Computed values

| formula | space group | system | method | density of states within about 0.4 eV of the Fermi level [states/eV per atom] |
|---|---|---|---|---|
| WNbS4 | P-6m2, no. 187 | neutral vacancy on the sulfur sublattice (VS) (next to 3 W), 24-site supercell | PBE+D3(BJ) | 0.417 |
| Pb3SnIn4 | I-42m, no. 121 | - | rev-vdW-DF2 | 0.535 |